CaLa11 [P6/mmm] by r²SCAN -> La 5d electron count per atom (filled states) 2.3, lanthanum 5d band centre (filled states only, Fermi level at zero) -0.83 eV, La 4f electron count per atom (filled states) 0.1, lanthanum 4f band centre (filled states only, Fermi level at zero) -0.53 eV
ThIn2Hg2I6 [No. 12] by r²SCAN+rVV10 -> Th 5f electron count per atom (filled states) 0.6, DOS-weighted average of E − E_VBM over occupied Th 5f states -1.45 eV, I 5p electron count per atom (filled states) 5.2, DOS-weighted average of E − E_VBM over occupied I 5p states -2.07 eV
Sn3Au3K [No. 59] by r²SCAN -> Sn 5p electron count per atom (filled states) 2.7, tin 5p band centre (filled states only, Fermi level at zero) -3.38 eV
AlHf4Ge [No. 124] by r²SCAN -> Hf 5d electron count per atom (filled states) 3.0, hafnium 5d band centre (filled states only, Fermi level at zero) -1.35 eV, Al 3p electron count per atom (filled states) 2.5, aluminum 3p band centre (filled states only, Fermi level at zero) -2.30 eV, Ge 4s electron count per atom (filled states) 1.3, germanium 4s band centre (filled states only, Fermi level at zero) -9.05 eV
TaZrTe4 [No. 12] by r²SCAN+rVV10 -> Zr 4d electron count per atom (filled states) 3.0, zirconium 4d band centre (filled states only, Fermi level at zero) -2.88 eV, Ta 5d electron count per atom (filled states) 3.9, tantalum 5d band centre (filled states only, Fermi level at zero) -2.94 eV, Te 5s electron count per atom (filled states) 1.8, tellurium 5s band centre (filled states only, Fermi level at zero) -11.50 eV
FeBi2F11 [No. 72] by r²SCAN+U -> Bi 6s electron count per atom (filled states) 1.4, bismuth 6s band centre (filled states only, Fermi level at zero) -8.06 eV, Bi 6p electron count per atom (filled states) 0.9, bismuth 6p band centre (filled states only, Fermi level at zero) -5.00 eV, Fe 3d electron count per atom (filled states) 5.5, iron 3d band centre (filled states only, Fermi level at zero) -6.70 eV
La3IrIn [Cmmm] by r²SCAN -> In 5s electron count per atom (filled states) 1.2, indium 5s band centre (filled states only, Fermi level at zero) -5.32 eV, In 5p electron count per atom (filled states) 2.1, indium 5p band centre (filled states only, Fermi level at zero) -1.34 eV
GaZn2Sr4 [No. 166] by r²SCAN -> Zn 3d electron count per atom (filled states) 10, zinc 3d band centre (filled states only, Fermi level at zero) -7.36 eV, Ga 4s electron count per atom (filled states) 1.7, gallium 4s band centre (filled states only, Fermi level at zero) -5.63 eV, Ga 4p electron count per atom (filled states) 3.4, gallium 4p band centre (filled states only, Fermi level at zero) -1.07 eV
Ni10ScLa [No. 47] by r²SCAN -> La 5d electron count per atom (filled states) 2.6, lanthanum 5d band centre (filled states only, Fermi level at zero) -2.91 eV, La 4f electron count per atom (filled states) 0.3, lanthanum 4f band centre (filled states only, Fermi level at zero) -1.86 eV, Sc 3d electron count per atom (filled states) 1.8, scandium 3d band centre (filled states only, Fermi level at zero) -2.51 eV
BiAgGe2O6 [No. 15] by r²SCAN -> Ag 4d electron count per atom (filled states) 9.9, DOS-weighted average of E − E_VBM over occupied Ag 4d states -1.65 eV, Bi 6s electron count per atom (filled states) 1.8, DOS-weighted average of E − E_VBM over occupied Bi 6s states -8.38 eV, Bi 6p electron count per atom (filled states) 1.2, DOS-weighted average of E − E_VBM over occupied Bi 6p states -4.63 eV
CuRu3Ca2Ge4 [No. 115] by r²SCAN -> Ge 4p electron count per atom (filled states) 3.1, germanium 4p band centre (filled states only, Fermi level at zero) -3.35 eV
Ir2GeSi [No. 31] by r²SCAN -> Si 3p electron count per atom (filled states) 2.6, silicon 3p band centre (filled states only, Fermi level at zero) -4.45 eV